First-principles data

We ran SOGGA on BaGe₂ (barium germanide) (space group Cmmm) and found that its mean density of states in a window of roughly ±0.4 eV centred on EF is 0.484 states/eV per atom.
We ran PBEsol on Hf₂Nb₂VC₅ (hafnium niobium vanadium carbide) (space group R3m) and found that its mean density of states in a window of roughly ±0.4 eV centred on EF is 0.341 states/eV per atom.
When tungsten-site arsenic (As_{W}) in χ-WCo₃ (substitution level 1/6) is calculated with PBEsol, the mean density of states in a window of roughly ±0.4 eV centred on EF is 0.933 states/eV per atom, the near-EF spin polarization is -2.14 %, the total magnetic moment per cell is 3.241 Bohr magnetons and the maximum spin magnetic moment on a single atom is 0.219 Bohr magnetons.
We ran HSE06 on zirconium-site molybdenum (Mo_{Zr}) in ZrRu₃C (zirconium ruthenium carbide) (space group Pm3̄m) (substitution level 1/8) and found that its mean density of states in a window of roughly ±0.4 eV centred on EF is 0.235 states/eV per atom.
We ran PBEsol on Ti₇TaC₄ (titanium tantalum carbide) (space group R3m) and found that its mean density of states in a window of roughly ±0.4 eV centred on EF is 0.569 states/eV per atom.
When AgCuAu₂Sn₂ intermetallic (space group C2/m) is calculated with PBEsol, the mean density of states in a window of roughly ±0.4 eV centred on EF is 0.317 states/eV per atom.
When bismuth-site indium (In_{Bi}) (next to 1 Bi, 6 Ca and 1 Zn) in Ca₂Zn₂Bi₃ intermetallic (space group P1̄) (substitution level 1/12) is calculated with r2SCAN, the mean density of states in a window of roughly ±0.4 eV centred on EF is 0.170 states/eV per atom.
We ran HSE06 on tantalum-site vanadium in TaRhSi (tantalum rhodium silicide) (space group Pnma) (substitution level 1/8) (remark: doubtful: the average over energy may be far from the value at the Fermi level itself, and can even change the other way) and found that its mean density of states in a window of roughly ±0.4 eV centred on EF is 0.210 states/eV per atom.
When WMo₁₄Al intermetallic (space group P4/mmm) is calculated with v2-sregTM, the mean density of states in a window of roughly ±0.4 eV centred on EF is 0.581 states/eV per atom.
When a neutral yttrium vacancy (V_{Y}) (14-fold site) in Y₆FeIn₂ intermetallic (space group P6̄2m) (27-atom host supercell) is calculated with HISS, the mean density of states in a window of roughly ±0.4 eV centred on EF is 0.563 states/eV per atom, the near-EF spin polarization is 10.59 %, the total magnetic moment per cell is 5.699 Bohr magnetons and the maximum spin magnetic moment on a single atom is 2.794 Bohr magnetons.
We ran r²SCAN+rVV10 on manganese-site platinum (Pt_{Mn}) in MnAl intermetallic (space group Pm3̄m) (doped with 12.5% platinum) and found that its mean density of states in a window of roughly ±0.4 eV centred on EF is 0.449 states/eV per atom, its near-EF spin polarization is -33.02 %, its total magnetic moment per cell is 22.84 Bohr magnetons and its maximum spin magnetic moment on a single atom is 3.534 Bohr magnetons.
We ran r2SCAN on Ti₈AgAuGa₆ intermetallic (space group I4/mmm) and found that its mean density of states in a window of roughly ±0.4 eV centred on EF is 0.754 states/eV per atom and its energy relative to the composition-weighted average of Ti₄AuGa₃ and Ti₄AgGa₃ in their P4/mmm forms is -5.441 meV per atom.
When NbMo₃As₆ (niobium molybdenum arsenide) (space group Cm) is calculated with HSE06, the mean density of states in a window of roughly ±0.4 eV centred on EF is 0.324 states/eV per atom.
We ran rSCAN on ordered ZrW₀.₅Mo₁.₅ (space group R3̄m) and found that its mean density of states in a window of roughly ±0.4 eV centred on EF is 0.549 states/eV per atom.
We ran r²SCAN+D3(BJ) on sulfur-site iodine (I_{S}) in LaCu₂Bi₂S₂O₄ (space group C2/m) (substitution level 1/8) and found that its mean density of states in a window of roughly ±0.4 eV centred on EF is 0.273 states/eV per atom.
When In₄Ga₂Sb₅P (space group C2) is calculated with rMS-RPBEl, the mean density of states in a window of roughly ±0.4 eV centred on EF is 0.537 states/eV per atom.
We ran r²SCAN+D3(BJ)-ATM on tin-site bismuth (Bi_{Sn}) in La₉AlSn₂ intermetallic (space group P4/mmm) (substitution level 1/4) and found that its mean density of states in a window of roughly ±0.4 eV centred on EF is 1.148 states/eV per atom.
We ran PBEsol on CsHg intermetallic (space group P1̄) and found that its mean density of states in a window of roughly ±0.4 eV centred on EF is 0.701 states/eV per atom.
When RhIn₂ intermetallic (space group P4/mmm) is calculated with WC, the mean density of states in a window of roughly ±0.4 eV centred on EF is 0.497 states/eV per atom.
We ran r²SCAN+SOC on MgCu₂SbS₄ (space group I4̄2m) and found that its mean density of states in a window of roughly ±0.4 eV centred on EF is 0.311 states/eV per atom.
We ran BLYP on germanium-site phosphorus (P_{Ge}) in Cu₂GeSe₃ (space group Cm) (substitution level 1/5) and found that its mean density of states in a window of roughly ±0.4 eV centred on EF is 0.253 states/eV per atom.
We ran r²SCAN+rVV10 on chromium-site calcium (Ca_{Cr}) in cubic Laves phase TiCr₂ (substitution level 1/16) and found that its mean density of states in a window of roughly ±0.4 eV centred on EF is 0.888 states/eV per atom.
We ran r2SCAN on Ca₂MgPt₄Al₃ intermetallic (space group P4̄m2) and found that its mean density of states in a window of roughly ±0.4 eV centred on EF is 0.414 states/eV per atom.
When a neutral germanium-on-chromium antisite defect (Ge_{Cr}) in CrGeO₄ (space group I4₁md) (36-atom host supercell) is calculated with PBEsol, the mean density of states in a window of roughly ±0.4 eV centred on EF is 0.202 states/eV per atom, the near-EF spin polarization is 99.83 %, the total magnetic moment per cell is 10 Bohr magnetons and the maximum spin magnetic moment on a single atom is 1.781 Bohr magnetons.